- Si₄Sn₃Ge [#215], neutral Sn interstitial, 32 atoms per supercell: DFT-LDA density of states within about 0.4 eV of the Fermi energy 0.279 states/eV per atom
- AuAg₂ intermetallic [#164], substitutional In impurity at the Ag site, doped with 25% indium: GGA-PBEsol density of states within about 0.4 eV of the Fermi energy 0.291 states/eV per atom
- PdPtCd₄Zn₂ intermetallic [#25], neutral Zn-site vacancy (next to 8 Cd, 2 Pd and 2 Zn), 32 atoms per supercell: r2SCAN+rVV10 density of states within about 0.4 eV of the Fermi energy 0.331 states/eV per atom
- Mo₃IrO₈ (molybdenum iridium oxide) [#148]: GGA-PBE density of states within about 0.4 eV of the Fermi energy 0.361 states/eV per atom, spin polarisation in the vicinity of the Fermi level 43.88 %, max. atomic spin moment ms 0.926 μ_B
- Ga₃N₂P [#156]: r²SCAN density of states within about 0.4 eV of the Fermi energy 0.042 states/eV per atom
- HfZrN2 [P-3m1], V substituting for Hf, 1 in 8: r²SCAN density of states within about 0.4 eV of the Fermi energy 0.294 states/eV per atom
- WB4 [Immm], neutral H interstitial, 40-atom cell: GGA-PBEsol density of states within about 0.4 eV of the Fermi energy 0.107 states/eV per atom
- Hf₃InN₄ (hafnium indium nitride) [#221], neutral Hf antisite on the In site, 32 atoms per supercell: GGA-PBEsol density of states within about 0.4 eV of the Fermi energy 0.284 states/eV per atom
- Ti₄NbN₅ (titanium niobium nitride) [#166]: GGA-PBEsol density of states within about 0.4 eV of the Fermi energy 0.436 states/eV per atom
- SrCd₂PSb [#156], neutral Sb antisite on the Cd site (4-fold site), 30 atoms per supercell: BLYP density of states within about 0.4 eV of the Fermi energy 0.131 states/eV per atom
- cubic Ti₂C, neutral C interstitial, 24 atoms per supercell: GGA-PBEsol density of states within about 0.4 eV of the Fermi energy 0.513 states/eV per atom
- Ba₃C (barium carbide) [#193]: GGA-PBE density of states within about 0.4 eV of the Fermi energy 0.969 states/eV per atom
- Hf₃ZrTi₂N₆ (hafnium zirconium titanium nitride) [#6]: GGA-PBE density of states within about 0.4 eV of the Fermi energy 0.368 states/eV per atom
- rutile CrO2 [P42/mnm], neutral H interstitial, 24-atom cell: r²SCAN density of states within about 0.4 eV of the Fermi energy 0.245 states/eV per atom, spin polarisation in the vicinity of the Fermi level 100 %, net spin magnetization integrated over the cell 17 μ_B, max. atomic spin moment ms 2.369 μ_B
- Zr₂TiN₃ (zirconium titanium nitride) [#164], substitutional W impurity at the Ti site, on 1 of 4 sublattice sites: WC density of states within about 0.4 eV of the Fermi energy 0.371 states/eV per atom
- Pt₂ZnCoO₄ (platinum zinc cobalt oxide) [#10], substitutional N impurity at the O site (next to 1 Co, 1 Pt and 2 Zn), on 1 of 16 sublattice sites: GGA-PBEsol (remark: doubtful) density of states within about 0.4 eV of the Fermi energy 0.508 states/eV per atom